Calculated properties

## C18H8B2N4O4 (P-1), at 2 GPa
r2SCAN+D3(BJ) results
remark: doubtful
mh* (harmonic average over directions): 0.928 m0

## MnFe4Pt3 (Pm, No. 6), -2% biaxial strain in the (001) plane
PBEsol+DMFT results
max. long-lived d moment (PM state): 2.280 μ_B
largest equal-time local magnetic moment of any d shell: 2.730 μ_B

## Hf6Ga2C (P4/mmm, No. 123)
MACE-MPA-0 (machine-learned potential) results
cell volume per atom: 18.6 A^3/atom

## ordered Al2SiSe0.5S0.5 (Aem2, No. 39)
HSE06 results
total energy with respect to the I-4-ordered phase: 33.39 meV/atom

## GeH2ClI (Pna21, No. 33)
vdW-DF-cx results
calculated energy gap: 3.48 eV

## Au (I4/mmm, No. 139)
SevenNet-l3i5 (machine-learned potential) results
elastic stiffness constant C11: 111.5 GPa
elastic stiffness constant C12: 120.3 GPa
elastic stiffness constant C13: 121.7 GPa
elastic stiffness constant C33: 217.9 GPa
elastic stiffness constant C44: 22.10 GPa

## YScAu2Cd2 (P4/mmm, No. 123), +1.5% biaxial strain in the (110) plane
SevenNet-0 (machine-learned potential) results
cell volume per atom: 21.9 A^3/atom

## rhombohedral Bi, +1.5% uniaxial strain along [11-20]
r2SCAN results
strain energy per atom: 1.094 meV/atom
axial stress under uniaxial loading (tensile positive): 0.669 GPa

## Sn3SeTe2 (P-3m1), +0.5% uniaxial strain along [0001]
PBEsol results
cell volume per atom: 29.5 A^3/atom

## RuMo4Ni (P3m1, No. 156), at 10 GPa
PBEsol results
density of states within about 0.2 eV of the Fermi energy: 0.929 states/eV per atom

## KAlO2 (Pbca, No. 61), +0.8% biaxial strain in the (001) plane
r2SCAN results
strain energy per atom: 0.591 meV/atom
average in-plane stress (tensile positive): 0.824 GPa

## W2MoGe2Si4 (Fmm2)
PET-OMat-S (machine-learned potential) results
bulk elastic modulus: 193 GPa